DFT results

We ran r2SCAN+D3(BJ) on NaCl-type mercuric oxide (remark: doubtful: two programs disagree under rev-vdW-DF2) and found that its energy relative to the P3221 structure is 119.0 meV/atom.